Calculated properties

Ta2AsP (space group P-6m2), +3% uniaxial strain along [11-20], other dimensions held
functional: SevenNet-0 (machine-learned potential)
lowest q = 0 optical phonon frequency ν_opt (minus sign if imaginary): 94.94 cm-1

PbCdS2 (space group R-3m)
functional: DFT (LDA)
lowest q = 0 optical phonon frequency ν_opt (minus sign if imaginary): 75.57 cm-1

Sc2AlN3 (space group Immm), +3% biaxial strain in the (001) plane
functional: CHGNet 0.3.0+D3(BJ) (machine-learned potential)
lowest q = 0 optical phonon frequency ν_opt (minus sign if imaginary): 97.10 cm-1

GeBi2Te4, 2D slab
functional: DFT (PBE)
lowest q = 0 optical phonon frequency ν_opt (minus sign if imaginary): 25.66 cm-1

ordered Cd0.25Hg0.75Se (space group P-43m), -1% isotropic strain within the (001) plane
functional: DFT (PBEsol)
lowest q = 0 optical phonon frequency ν_opt (minus sign if imaginary): 15.57 cm-1

1T-HfSe2 (space group P-3m1), -1.6% isotropic strain within the (0001) plane
functional: PET-OMAD-S+D3(BJ) (machine-learned potential)
lowest q = 0 optical phonon frequency ν_opt (minus sign if imaginary): 107.8 cm-1

Na4HgAs2 (space group R-3m), on the lattice of Na4HgP2
functional: DFT (PBEsol)
lowest q = 0 optical phonon frequency ν_opt (minus sign if imaginary): 18.63 cm-1

ordered W0.75Mo0.25O3 (space group P4)
functional: PET-OMat-S (machine-learned potential)
lowest q = 0 optical phonon frequency ν_opt (minus sign if imaginary): -135.6 cm-1